DFT results

W8Cr (I4/mmm), dilute Hf solute by r2SCAN meta-GGA => hafnium heat of solution -0.33 eV, solution enthalpy ΔH_sol of Hf at the solid solubility limit 0.17 eV, misfit volume of Hf 7.6 Å³